First-principles data

amorphous In-Ga-Zn oxide (In:Ga:Zn = 3:1:2), O atom (neighbours Zn at 1.94 Å (which has 4 O), In at 2.08 Å (6 O), In at 2.21 Å (6 O), In at 2.28 Å (6 O); 2.69 Å from the defect) at interstitial H (charge -1; as H on metal; nearest metals In at 1.8 Å, Zn at 2.0 Å, Ga at 2.7 Å, In at 2.8 Å and Zn at 2.9 Å)
functional: LAK on r2SCAN geometries
remark: such values missed their lab check; a learned potential made the glass; usually not the lowest form at this charge; includes a lasting rearrangement of the glass; the sign means little, as η is near 1
¹⁷O NMR quadrupolar coupling parameter C_Q: -2.50 MHz
electric field gradient asymmetry parameter: 0.85

amorphous In-Ga-Zn-O (In:Ga:Zn = 10:1:1), O atom (bonded to 2 In, 1 Ga and 1 Zn at 1.91 to 2.40 Å), defect-free, quenched sample 7
functional: HSE06 on r2SCAN geometries
remark: such values missed their lab check; a learned potential made the glass
¹⁷O NMR quadrupolar coupling parameter C_Q: -2.45 MHz

GaAs(110) with 1 ML of OH on Ga and 1 ML of H on As (1 ML = one per top-layer atom of that element), In atom (in C2H6In; bonded to 2 C, and to 2 O of the surface) of the adsorbed product of the step O-H* + InMe3 → O-InMe2* + CH4, coverage 0.74 per nm²
functional: PBEsol ΔSCF on r2SCAN+rVV10 geometries
remark: its lab check passed, but had no case like this; the surface is metastable, as it has a lower form; its calibration, in a metal, may not carry over; the product may have lower forms
In 3d5/2 core ionization energy (relative to the vacuum level of the surface with no adsorbate, calibrated using one experimental peak): 448.81 eV

aqueous NH3-assisted H2O2 oxidation of the Ge-H bond of Ge(SiH3)3-H, a cluster model for SiGe, 3 further explicit waters, etchant at 1 mol/L, its parts already together, one-step oxidation
functional: ωB97M-V/SMD//B3LYP-D4
remark: this method missed its lab check; B3LYP-D4 and ωB97M-V disagree, so the saddle may be misplaced; probably too high, as this functional overestimates saddles with a long O-O bond; ωB97M-V's barriers for Ge and SiGe are far above those from measured etch rates
ΔE‡_elec(gas) contribution to ΔG‡ (25 °C): 137.7 kJ/mol
implicit solvation contribution to the free energy barrier at 25 °C: -34.6 kJ/mol
ZPE contribution to ΔG‡ at 25 °C: -3.8 kJ/mol
thermal enthalpy term in the activation free energy at 25 °C: 1.6 kJ/mol
−TΔS‡ at 25 °C: 51.2 kJ/mol